Simulation summary

We ran r2SCAN on Sn substituting for P (site 2 of 2) in CdP2 (Pna21) (1 in 16) and found that its substitution energy is 1.42 eV.
We ran SG4 on the (001) surface of monoclinic Au3In2Bi2 (C2/m) (17.2 Å thin film) (remark: doubtful: it includes the strain energy of another functional's geometry) and found that its surface energy is 0.34 J/m2.
When the (100) surface of orthorhombic MnFe3PtNi3 (Imm2) (8.9 Å thin film) is calculated with HISS, the magnetic moment is 2.12 μB/atom.
When Zr_Hf in tetragonal ScHfCoZn (P4mm) (25% Zr substitution) is calculated with PBEsol, the lattice constant a is 3.172 Å, the lattice constant c is 6.523 Å, the mean distance from the doped site to its 13 nearest neighbours is 2.909 Å and the change in volume per atom is 0.342 %.
We ran r2SCAN on Cl_Se (next to 1 Cu and 2 Ga) in tetragonal CuInGa4Se8 (P-42m) (1/16 substitution) and found that its lattice constant a is 5.546 Å, its lattice constant c is 11.43 Å, its mean distance from the doped site to its 3 nearest neighbours is 2.604 Å and its change in volume per atom is 1.739 %.
When Y5Ga2Sn (Fmmm) is calculated with r2SCAN, the lattice constant a is 11.10 Å, the lattice constant b is 11.10 Å and the lattice constant c is 13.85 Å.
We ran vdW-DF2 on a 2D slab of rhombohedral Pt3NiO8 (R-3m) (number of layers: 2) and found that its electron affinity is 6.94 eV.
When the (11-20) surface of trigonal SrLaZn2Si2 (P-3m1) (8.4 Å thin film) is calculated with r2SCAN, the surface energy is 1.22 J/m2.
We ran r²SCAN+rVV10 on orthorhombic NbRh3Co3Al (Amm2) and found that its volume is 12.7 Å³/atom.
We ran r2SCAN on the (11-20) surface of BaPt3 (R-3m) (6.8 Å film) and found that its density of states within about 0.2 eV of the Fermi level is 0.766 states/eV per atom.
We ran PBEsol on the (100) surface of monoclinic IrCo7Ni2 (C2/m) (12.5 Å thin film) and found that its magnetic moment is 1.33 μB/atom.
We ran r2SCAN on neutral V_La in trigonal La2Pd6Zn (P-3m1) (vs. pure elements, 27 atoms/cell) and found that its formation energy is 5.14 eV.
Experimentally, NaFeGe2O6 (C2/c) has an ordered moment of 2.55 μB (monoclinic pyroxene, for Fe, 1.6 K, incommensurate helical model, not yet saturated, neutron powder diffraction). When NaFeGe2O6 (C2/c) is calculated with HSE06 (remark: not the ground state), the largest spin moment on one atom is 4.160 μB.
We ran rVV10 on tetragonal PdZrAs2 (P4/nmm) and found that its calculated band gap is 0.00 eV.
When P_As (3-fold site) in rhombohedral Te3As4 (R-3m) (1/16 substitution) is calculated with rVV10 (remark: doubtful), the density of states within about 0.4 eV of the Fermi level is 0.206 states/eV per atom.
We ran LDA on the (110) surface of Ca4YIn5 (P4/mmm) (8.0 Å film) (remark: doubtful: the cells may differ in a second way, such as a distortion that only some of them made, so their differences needn't come from the stated change) and found that its work function is 3.78 eV.